DFT results

Within r2SCAN, Hf2TiPd2Ni2As4 [Pm] is found to have a Hf–neighbour distance averaged over the 10 closest atoms of 2.811 Å.